CoTa$_4$As [I422]
functional: r²SCAN
worst-axis ρ$_{0λ}$: 56.4 ×10⁻¹⁶ Ω m²